Within r²SCAN+rVV10, a (10-1)-oriented monoclinic Ca2Sb2S5 surface in P21/c (Ca termination above S) is found to have an outward displacement of the outermost Ca atoms relative to the slab centre of -0.26 Å.
Within r2SCAN meta-GGA, a (110)-oriented cubic LuNi4Au surface in F-43m (half a layer of Ni termination above LuNi2Au) is found to have an outward displacement of the outermost Ni atoms relative to the slab centre of -0.17 Å.
Within r2SCAN meta-GGA, a (001)-oriented monoclinic Lu2Si2O7 surface in P21/c (half a layer of O termination above Si, O, Lu, O, O, O, Lu, O, Si and 2 O) is found to have an outward displacement of the outermost O atoms relative to the slab centre of -0.10 Å.
Within r²SCAN+rVV10, a (211)-oriented TlSe-type In0.5Ga0.5Se surface (InGa termination above Se) is found to have an outward displacement of the outermost Ga atoms relative to the slab centre of -0.71 Å and an outward displacement of the outermost In atoms relative to the slab centre of -0.27 Å.